crystal	space group	system	functional	volume [Å³ per atom]
GaAlIr$_2$Fe$_2$Ti$_2$	P$\bar{4}$m2, no. 115	superlattice period 2 + 2	rMS-RPBEl	13.3